{"formula": "melt-quenched amorphous InGaZnO4 (quench rate 3 K/ps)", "case": "O atom (bonded to 2 In and 2 Zn; 3.47 Å from the defect) at interstitial H (charge +1; as a hydroxyl; nearest metals Zn at 2.5 Å, Zn at 2.6 Å, In at 2.7 Å, Zn at 2.9 Å and Zn at 3.0 Å)", "xc": "LAK on r2SCAN geometries", "remark": "such values missed their lab check; a learned potential made the glass", "NQCC C_Q for ¹⁷O [MHz]": 2.49}